{"compound": "diffusion of the Si vacancy along the coincidence interface of B20 CoSi(001) with O-terminated α-quartz SiO2(0001)", "system": "8:7 coincidence cell, rotation angle 0°, SiO2 strained by 2.9% and 1.8%", "method": "GGA-PBEsol", "remark": "the same calculation in r2SCAN missed its lab check; an idealized interface; the host has moments that may be an artifact; not relaxed in its magnetic state; the interface was relaxed in a higher electronic state", "energy change on moving the defect from bulk CoSi to the boundary (negative if energetically favourable) [eV]": -1.50}